* (10-16)/(10-16) symmetric tilt interface with common [1-210] axis between two grains of hcp Zr: r2SCAN meta-GGA (remark: not checked against measurements) bulk W_sep on the GB planes 3.68 J m⁻²
* the Σ33 (118)[1-10] symmetric tilt grain boundary in fcc Cu: r2SCAN meta-GGA (remark: not checked against measurements) bulk W_sep on the GB planes 3.65 J m⁻²